Computed values

At the DFT-r2SCAN level, V12As7 [P-6] shows an electrons per atom (filled shells, V 3d) of 4.1, a band centre from the Fermi level (filled shells, V 3d) of -2.03 eV, an electrons per atom (filled shells, As 4s) of 1.5, a band centre from the Fermi level (filled shells, As 4s) of -12.41 eV, an electrons per atom (filled shells, As 4p) of 3.8 and a band centre from the Fermi level (filled shells, As 4p) of -4.65 eV.